Simulation summary

When ZrNbCN (space group P4/mmm) (-1% uniaxial strain along [001]) is calculated with DFT-PBEsol, the electronic density of states near the Fermi level (within about 0.2 eV) is 0.355 states/eV per atom, the average electron speed at the Fermi level is 7.919 10⁵ m/s, the strain energy is 2.626 meV per atom and the uniaxial normal stress (compression negative) is -7.061 GPa. We ran LAK on CdGeAs4P2 (space group P-6m2) and found that its electronic density of states near the Fermi level (within about 0.2 eV) is 0.320 states/eV per atom. When Hf2CSi (space group Pmc21) is calculated with DFT-PBEsol, the electronic density of states near the Fermi level (within about 0.2 eV) is 0.223 states/eV per atom. When β′-RuTa (under biaxial strain of +2% in the (110) plane) is calculated with DFT-PBE, the electronic density of states near the Fermi level (within about 0.2 eV) is 0.996 states/eV per atom, the average electron speed at the Fermi level is 5.001 10⁵ m/s, the strain energy is 10.94 meV per atom and the avg. in-plane stress (+ = tension) is 5.219 GPa. We ran rSCAN on HfSi<sub>2</sub>C<sub>3</sub> (space group Imm2) and found that its electronic density of states near the Fermi level (within about 0.2 eV) is 0.311 states/eV per atom. When Sc<sub>2</sub>CO (space group R-3m) (under biaxial strain of -0.8% in the (0001) plane) is calculated with DFT-PBEsol, the electronic density of states near the Fermi level (within about 0.2 eV) is 0.101 states/eV per atom, the strain energy is 2.108 meV per atom and the avg. in-plane stress (+ = tension) is -3.324 GPa. When rhombohedral Sb (space group R-3m) (+1% uniaxial strain along [11-20]) is calculated with DFT-PBE (remark: doubtful), the electronic density of states near the Fermi level (within about 0.2 eV) is 0.059 states/eV per atom. When Ge<sub>2</sub>Si (space group I4/mmm) is calculated with GFN1-xTB (tight binding), the electronic density of states near the Fermi level (within about 0.2 eV) is 0.444 states/eV per atom, the average electron speed at the Fermi level is 9.330 10⁵ m/s and the ΔE (vs. Pm phase) is 501.4 meV per atom.